Calculated properties

We ran ωB97M-V//ωB97X-D3(BJ) on gas-phase negative ion formation via e⁻ + GaH<sub>3</sub>(CO) → GaH<sub>2</sub>(CO) + H⁻ (remark: not checked against measurements) and found that its 0 K thermochemical threshold energy is 2.50 eV.
We ran hybrid DFT (HSE06) on an aluminum–nitrogen defect pair (AlHf–NO) in monoclinic hafnia (charge +1, spin 1/2, on the O site with 3 Hf at a mean 2.08 Å, about C1 symmetry, nucleus: N with 1 O at 1.37 Å, 1 Al at 1.88 Å and 1 Hf at 2.14 Å, part of the defect and with the most spin) (remark: this charge is never the stable one) and found that its ¹⁴N principal hyperfine coupling constant (smallest in magnitude) is -5.47 MHz, its principal component of A(¹⁴N) with the second-largest magnitude is -7.81 MHz, its principal ¹⁴N hyperfine coupling constant of largest magnitude is 116 MHz and its core spin-polarisation contribution to the ¹⁴N Fermi contact term is -41.0 MHz.